Computed values

formula  space group  system  functional  remark  result
HgZn<sub>2</sub>MgTe<sub>4</sub>  I-4, No. 82  -  DFT-r2SCAN  -  heat of formation -0.59 eV per atom
V2FeCo  P4/mmm  on the lattice of Ti2FeCo  SCAN  -  N(E) within ~0.2 eV of E<sub>F</sub> 1.060 states/eV per atom; Fermi-surface average of v<sub>F</sub> 2.301 10⁵ m/s; spin polarization around the Fermi energy 50.51 %; maximum atom-resolved spin moment 1.829 μ_B
Sn<sub>4</sub>CuCo<sub>2</sub>Ni  C2/m, No. 12  -  SevenNet-l3i5 (machine-learned potential)  -  softest optical mode frequency at q = 0 (negative if unstable) 63.56 1/cm
BiTlF6  Fm-3m  -1.2% uniaxial strain along [001]  GLLB-SC  doubtful: the differences between the cells may be largely numerical noise or rounding  effective mass of electrons 0.50 m_e
Pt2B  Pnnm  at 8 GPa  DFT-PBEsol  -  average volume per atom 12.5 Å3/atom
InTlF6  P-3  -  DFT-PBEsol  -  configurational energy (R-3 ordering taken as zero) -2.141 meV/atom
CdAu<sub>2</sub>GeS<sub>4</sub>  Pmn2<sub>1</sub>, No. 31  -  DFT-PBEsol  -  strong optical absorption onset E<sub>onset</sub> at 10 μm⁻¹ 2.127 eV; reflectance R at λ = 589 nm 33.23 %; refractive index n (λ = 589 nm) 3.668; refractive index n (λ = 193 nm) 1.891; optical extinction coefficient at a wavelength of 193 nm 1.904
Mg2Zn4Se5Te  Cm  +1% biaxial strain in the (100) plane  DFT-r2SCAN  -  directional harmonic mean hole mass ⟨1/m<sub>h</sub>*⟩⁻¹ 0.384 m_e; energy difference ΔE with respect to the unstrained lattice 1.557 meV/atom; mean in-plane stress σ<sub>∥</sub> (positive = tensile) 1.069 GPa
Mo<sub>5</sub>CrTa<sub>6</sub>  Immm, No. 71  +3% biaxial strain in the (010) plane  DFT-HSE06  -  average volume per atom 16.8 Å3/atom
Ba4Bi2S  I4/mmm  at 4.5 GPa  DFT-HSE06  -  average volume per atom 39.6 Å3/atom
Ti3Ga3Al2  Pmmm  -  rev-vdW-DF2  -  average volume per atom 15.8 Å3/atom
Pd<sub>4</sub>MgO<sub>8</sub>  R-3m, No. 166  +2.4% shear strain between [11-20] and [1-100]  DFT-PBEsol  -  energy difference ΔE with respect to the unstrained lattice -11.69 meV/atom; τ<sub>shear</sub> -2.782 GPa
Rb<sub>2</sub>Sb<sub>2</sub>SSe<sub>3</sub>  P1, No. 1  -  DFT-PBEsol  -  K<sub>0</sub> 14 GPa
AuS<sub>2</sub>Cl  C222<sub>1</sub>, No. 20  -  HSE06+D3  -  density 4.877 g/cc; mean distance to the closest neighbouring atom 2.156 Å; a 8.215 Å; unit cell dimension b 10.95 Å; lattice parameter c 4.489 Å; average Cl-site bond length (2 nearest neighbors) 2.467 Å
Sc<sub>2</sub>Ge<sub>2</sub>O<sub>7</sub>  C2/m, No. 12  at 9 GPa  MACE-MPA-0+D3(BJ) (machine-learned potential)  -  average volume per atom 12.0 Å3/atom
Ni2CuIn2  P3m1  -  PET-OMat-S (machine-learned potential)  -  heat of formation -0.05 eV per atom